## Ta5WC6 in C2/m, N substituting for C (next to 4 Ta and 2 W), 1 in 18
r2SCAN meta-GGA results
lattice parameter along the a axis: 10.45 Å
unit-cell edge length b: 3.149 Å
lattice constant c: 8.867 Å
mean dopant-site bond length (CN = 6): 2.321 Å
lattice volume change on a per-atom basis: 0.173 %

## Bi2Sb2Ga2Te9, Sn substituting for Sb in a sheet, 1 in 4
r2SCAN meta-GGA results
lattice parameter along the a axis: 4.247 Å
vertical distance between the top and bottom atoms: 7.999 Å
mean dopant-site bond length (CN = 6): 3.110 Å
per-atom area change ΔA/A$_{0}$: -0.340 %